Computed values

Q: What does r2SCAN+rVV10 give for hexagonal LaAu3(CN)6·3H2O [No. 193]?
A: The electron eff. mass (ab plane) is 0.19 m0 and the m_e*[001] is 12 m0.